Q: What does PET-OMat-S (machine-learned potential) give for V_C× in Ta₄CN in C2/m (36-atom cell, chemical potentials of the pure elements)?
A: The defect formation energy is 2.32 eV.

Q: What does LDA give for the (110) face of ScHfN₂ (scandium hafnium nitride) in P4/mmm (film 6.7 angstroms in thickness) (remark: doubtful: it includes the strain energy of another functional's geometry)?
A: The specific surface energy is 1.92 J/m2.

Task: estimate the vdW-DF3-opt2 result for the (101̄0) intermetallic BaPdAg₂Ga₄ surface in R3̄m (film 6.3 angstroms in thickness) (remark: doubtful: it includes the strain energy of another functional's geometry).
Answer: specific surface energy 0.89 J/m2

Task: estimate the optB88-vdW result for the (110) face of NaSrAs (sodium strontium arsenide) in F4̄3m (film 15.1 angstroms in thickness) (remark: doubtful: it includes the strain energy of another functional's geometry).
Answer: specific surface energy 0.63 J/m2